r2SCAN, against HSE06's band edges gives B_Si in Al2BeSiP4 in Pc a donor ionization energy ΔE_D from the conduction band edge of 2.04 eV.
r²SCAN gives the (013) surface of BaCu2P4 in Fddd a vacuum work function of 3.6 eV.
r2SCAN+rVV10 predicts that Sn15In32MoTe16 in P-4 has a bulk modulus B of 38 GPa.
r²SCAN gives Nb4TiSi2Sb in I4/mcm an E_hull (compound itself excluded from the hull) of -6 meV atom⁻¹ and a Fermi-level density of states of 0.46 per eV per atom.
r²SCAN predicts that AlZr6N in R-3 has a net magnetic moment μ of 0.0 μB per atom.
a fit to the RPA's screening (on r2SCAN's bands) predicts that AgSr4LiAs2Te2 in Pmmn has a screening wave vector of 1.17 Å⁻¹.
r²SCAN gives La2BaGeS2 in P-3m1 a G of 33 GPa and a Young's modulus of 83 GPa.
r2SCAN+rVV10 gives a neutral Hg vacancy in IrHgIn2 in P42/mnm a vacancy-induced change in total magnetic moment of 0.00 Bohr magnetons.
band alignment in G0W0 (on r2SCAN's bands) predicts that the (100) facet of SnLi2TeO6 in Pnn2 has a G₀W₀ ionisation potential (IP) of 9.63 eV and an electron affinity from one-shot GW of 4.51 eV.
LDA against the same mixture relaxed again gives CaCoSc2SbI4 in R3m (compare: mixture) a LDA energy relative to the mixture of competing phases of -29 meV atom⁻¹.
r²SCAN gives Zr4SiN3 in P63/mmc a net magnetic moment μ of 0.0 μB per atom.
G0W0@r2SCAN predicts that Ge4Se7F2 in C2221 has a one-shot GW band gap of 3.02 eV.
HSE predicts that Sn3TiO8 in Cmmm has a calculated E_gap of 3.7 eV.
r2SCAN+rVV10 gives LaBaSb in I4/mmm a bulk modulus B of 35 GPa.
r²SCAN predicts that LaPS4 in I41/acd has an E_f of -1.3 eV/atom.
G0W0@r2SCAN gives CsSeH (cesium hydrogen selenide) in Pnna a one-shot GW band gap of 5.23 eV.